We ran r2SCAN meta-GGA on monoclinic GaInLi2O4 (space group P2/m, no. 10) and found that its electron density of states mass is 0.38 m_e, its effective density of conduction states at 300 K is 6e+18 per cm³, its distance to the next conduction band is 2.99 eV, its hole mass is 2.0 m_e, its hole density of states mass is 4.7 m_e and its effective density of valence states at 300 K is 2.5e+20 per cm³.